Computed values

crystal	space group	theory	remark	result
Y2AgAu2	P4/mbm	r2SCAN	-	average volume per atom 23 Å³ per atom
Y4Pd3Zn	Pmm2	r2SCAN	metallic, and in good metals electrons carry most of the heat	bulk modulus divided by modulus of rigidity 3.32; longitudinal sound velocity 4.09 km s⁻¹; transverse sound velocity 1.90 km s⁻¹; average sound speed v_avg 2.14 km s⁻¹; Debye temp. 225 K; lower limit of lattice thermal conductivity 0.55 W/(m K)
Ni₆ZnP	R3̄m, No. 166	r2SCAN	-	Im ε_inter at ħω = 3 eV 11; Im ε_inter at ħω = 5 eV 7.2
Au2AgGa	P4/mmm	r2SCAN	-	incompressibility 116 GPa
CsPd₂Cl₈	P2/m, No. 10	r2SCAN+rVV10	-	calculated bandgap 0.0 eV
CaSe₂O₅	C2/c, No. 15	r2SCAN	-	density of states effective mass for electrons 5.2 m0; effective DOS N_c (T = 300 K) 3e+20 cm^-3; splitting between the lowest and second-lowest conduction bands 0.30 eV; effective hole mass 4.4 m0; density-of-states mass m_d* for holes 6.8 m0; effective density of states in the valence band at room temperature 4.5e+20 cm^-3
LaMgPtAl	C2/m, No. 12	r2SCAN	-	46 component of the elastic stiffness tensor in Voigt notation 8.5 GPa
C₆H₄KNO₃	P2₁/c, No. 14	r2SCAN with spin–orbit coupling	-	spin-orbit-induced spin splitting in the valence band 0.00 meV; valence-band spin-splitting strength α_v 0.00 eV Å; spin-splitting energy ΔE (CB) 0.00 meV; spin-splitting parameter α of the conduction band 0.00 eV Å
OsBe₄Si	F4̄3m, No. 216	r2SCAN	-	interband absorption onset energy 0.33 eV; solar absorptance at zero transmittance 56 %; T_vis of a 10 nm film 28 %; avg. Im ε_inter for λ from 800 to 2500 nm 4.2
Sc₂Ru₅B₂As	P4/mbm, No. 127	r2SCAN	-	E_f -0.7 eV per atom
CaCr₃(P₂O₇)₂	P2₁/c, No. 14	r2SCAN+U	-	3d-projected electron count per Cr site in the occupied bands 4.4; band center ε_3d − E_VBM of occupied Cr states -1.95 eV; 3p-projected electron count per P site in the occupied bands 1.0; band center ε_3p − E_VBM of occupied P states -8.04 eV; 2p-projected electron count per O site in the occupied bands 4.9; band center ε_2p − E_VBM of occupied O states -5.92 eV
Cs₂AgLaBr₆	Fm3̄m, No. 225	r2SCAN+rVV10	-	⟨V_Bader⟩(Cs) 42.4 Å³; ⟨V_Bader⟩(Ag) 19.0 Å³; ⟨V_Bader⟩(La) 21.0 Å³; ⟨V_Bader⟩(Br) 40.8 Å³
TiNi₄Ir	F4̄3m, No. 216	r2SCAN	-	electric field gradient V_zz at Ti 0.00 ×10²¹ V/m²; electric field gradient V_zz at Ni 1.24 ×10²¹ V/m²; EFG asymmetry parameter η at the Ni site 0.00; abs(C_Q) for Ni 4.85 MHz; highest ν_NQR(Ni) 2.43 MHz; electric field gradient V_zz at Ir 0.00 ×10²¹ V/m²
Cs₂KRuOF₅	I4mm, No. 107	r2SCAN	-	density of states effective mass for electrons 13 m0; effective DOS N_c (T = 300 K) 1.2e+21 cm^-3; energy separation to the next conduction band of the same spin 0.00 eV; density-of-states mass m_d* for holes 26 m0; effective density of states in the valence band at room temperature 3.4e+21 cm^-3; splitting between the top valence band and the next same-spin band 0.35 eV
Y₃PtZn₂	P3̄m1, No. 164	r2SCAN	-	incompressibility 82 GPa
IrCuSn₄	I4/mcm, No. 140	r2SCAN	-	⟨q_Bader⟩(Ir) -1.27 e; ⟨q_Bader⟩(Cu) 0.04 e; ⟨q_Bader⟩(Sn) 0.31 e